Crystal; Space group; System; Functional; Remark; Result
CuHf₂Si₂; C2/m, no. 12; gap: HSE06, wavelength: 365, period: 100, width: 30, height: 150; an index that was given by hand; with an index that was given by hand; "extinction ratio of the wire-grid polariser at a wavelength of 365 nm 31.0 dB; wire-grid polarizer transmittance at 365 nm 67 %; film RI at 365 nm 2.35; extinction coefficient k of the film at 365 nm 3.08"
Pd₁₂Zr₃Mg; P4/mmm, no. 123; (001) slab; r²SCAN; -; surface energy per unit area 1.5 J/m^2
ScAg5; C2/m; -; r²SCAN; -; atomic volume 18 Å³/atom
Pd₈Te; I4/mmm, no. 139; -; r2SCAN+rVV10; -; bulk elastic modulus 180 GPa